{"formula": "ordered ZnGeAs0.5P1.5", "sg": "C2, #5", "xc": "r2SCANh", "net magnetic moment [μB per atom]": 0.00}